- Pd3Te4 [I41/amd]: DFT (PBEsol) DOS within ~0.4 eV of E$_{F}$ 0.544 states/eV per atom
- Sr$_{6}$AgIn [No. 12], neutral In self-interstitial, cell size N$_{atoms}$ = 32: r2SCAN+SOC DOS within ~0.4 eV of E$_{F}$ 0.880 states/eV per atom
- KCuF$_{3}$ [No. 221], substitutional Cl impurity at the F site, 16.7% Cl-doped: MVS DOS within ~0.4 eV of E$_{F}$ 0.330 states/eV per atom
- fluorite-type PtIn$_{2}$, substitutional W impurity at the Pt site, substitution level 1/8: MS0 DOS within ~0.4 eV of E$_{F}$ 0.449 states/eV per atom
- tetragonal Mn<sub>2</sub>YB<sub>2</sub> [I4/mmm], carbon on the boron site, 1 in 10: r2SCAN meta-GGA DOS within ~0.4 eV of E$_{F}$ 0.449 states/eV per atom, spin polarization P close to the Fermi level -20.74 %, total spin magnetic moment of the cell 20.3 μ_B, maximum local spin moment 2.205 μ_B
- Mn$_{3}$Fe$_{4}$ [No. 42], substitutional Co impurity at the Mn site (next to 2 Fe and 6 Mn), 16.7% Co-doped: DFT (PBEsol) (remark: doubtful) DOS within ~0.4 eV of E$_{F}$ 1.192 states/eV per atom, spin polarization P close to the Fermi level 39.44 %, total spin magnetic moment of the cell 23.64 μ_B, maximum local spin moment 2.338 μ_B
- Co$_{8}$Ge [No. 139], neutral vacancy on the Co sublattice (next to 11 Co and 1 Ge), cell size N$_{atoms}$ = 27: r2SCAN+rVV10 DOS within ~0.4 eV of E$_{F}$ 0.777 states/eV per atom, spin polarization P close to the Fermi level -63.15 %, total spin magnetic moment of the cell 40.91 μ_B, maximum local spin moment 1.917 μ_B
- Zr$_{5}$Pb$_{3}$O [No. 193], neutral Pb on the Zr site (17-fold site), cell size N$_{atoms}$ = 36: r2SCAN-L DOS within ~0.4 eV of E$_{F}$ 0.520 states/eV per atom
- NbSe$_{2}$ [No. 194], substitutional Bi impurity at the Nb site (site 2 of 2), substitution level 1/12: optB86b-vdW DOS within ~0.4 eV of E$_{F}$ 0.584 states/eV per atom
- La6Sb3As2Te [C2/m], neutral As vacancy, 36-atom cell: r2SCAN+SOC DOS within ~0.4 eV of E$_{F}$ 0.370 states/eV per atom
- Pt3Pd3GeSi2 [P3], neutral Ge-on-Pt antisite, 27-atom cell: HSE06 hybrid DFT DOS within ~0.4 eV of E$_{F}$ 0.203 states/eV per atom
- Zr3TaSe7Te [Cm]: rVV10 DOS within ~0.4 eV of E$_{F}$ 0.362 states/eV per atom
- Au$_{3}$Cu$_{13}$ [No. 38], substitutional Ga impurity at the Au site (next to 2 Au and 10 Cu), substitution level 1/6: HISS DOS within ~0.4 eV of E$_{F}$ 0.205 states/eV per atom
- W2N3 [Cm], neutral N vacancy (site 2 of 4), 30-atom cell: r2SCAN meta-GGA DOS within ~0.4 eV of E$_{F}$ 0.188 states/eV per atom
- Pt2Al3 [P-3m1], V substituting for Pt, 1 in 18: DFT-LDA DOS within ~0.4 eV of E$_{F}$ 0.264 states/eV per atom, spin polarization P close to the Fermi level 4.26 %, total spin magnetic moment of the cell 3.035 μ_B, maximum local spin moment 2.128 μ_B
- W$_{3}$ZrS$_{6}$Te$_{2}$ [No. 44]: r2SCAN+D3(BJ) DOS within ~0.4 eV of E$_{F}$ 0.372 states/eV per atom